HSE06 gives a Ru-for-B substitution (Ru$_{\mathrm{B}}$) in cubic boron monoarsenide a zero-phonon energy for hole capture at a centre of charge 0 of 0.92 eV.